First-principles data

Zr3Sn2Se8 (C2/m), electron trapped by its own lattice distortion
functional: r²SCAN+rVV10
remark: no self-trapped carrier was found
trapping energy E_trap: 0.00 eV